DFT results

Formula & System & Functional & Remark & Reaction energy referenced to the separated reactants [eV] \\
\hline
bare GaN(10-10) & etch step *GaCl + Cl2(g) → *GaCl-Cl + Cl (on 1 N), where Cl is shared with Ga (Cl2 splitting its Cl-Cl bond; once the site has reacted with 1 Cl2), 0.99 nm² cell & HSE06-D3(BJ)//r²SCAN+rVV10 & not checked against measurements; other bonds change too; the product is barely a minimum; the product isn't quite the equation's & -2.39 \\